Calculated properties

Compound  System  Theory  Remark  C-H distance in the transition state (breaking bond) [Å]  Magnitude of the transition state's imaginary frequency (rigid slab) [cm-1]  Net Bader charge on the adsorbate in the transition state [e]  Zero-point correction to the forward barrier [eV]
*CH₂CCHC → *CH₂CCC + *H on the Co/Si-terminated CoSi(100) facet  -  rev-vdW-DF2  -  1.81  589  -2.47  -0.15
reaction Ru(EtCp)(dmpd)* → Ru(cyclo[C(CHCH3)CHCHCHCH])(dmpd)* + H* on Ru(0001)  dmpd: 2,4-dimethylpentadienyl  rev-vdW-DF2  -  1.43  811  -0.07  -0.12
*CHC → *C2 + *H on the Ni/Si-terminated NiSi(111) facet  -  rev-vdW-DF2  the surface itself rearranges  1.85  613  -2.22  -0.16
elementary step Ir(CH₂CHCH₂)₂* + * → Ir(CH₂CHCH₂)(CH₂CCH₂)* + H* on Ir(211)  -  rev-vdW-DF2  -  1.47  753  -0.15  -0.12
the reaction EtCpH* → (EtCp)* + H* on Co(0001)  EtCpH: 1-ethylcyclopentadiene  rev-vdW-DF2  -  1.42  826  -0.53  -0.12
elementary step (CH₃)₃CN* + * → CH₃C(CH₂)(CH₃)N* + H* on Mo(110)  -  rev-vdW-DF2  -  1.56  1014  -1.20  -0.18
cyclo[CCHCHCHCH]* -> cyclo[CCCHCHCH]* + H* on Al-terminated Al₃Ta(110)  -  rev-vdW-DF2  -  1.69  705  -2.43  -0.19
the reaction C2H2* → CHC* + H* on Al/Ir-terminated IrAl(110)  -  rev-vdW-DF2  -  1.43  907  -0.70  -0.19